compound, case, functional, remark, segregation energy from a substitutional site in bulk Cu (negative if bound) [eV]
Ag at the Σ7 (321)[-111] symmetric tilt grain boundary in fcc Cu, "substituting for Cu 1.8 Å from the boundary plane, one solute atom per 0.96 nm²", DFT-r2SCAN, this method missed its lab check, -0.31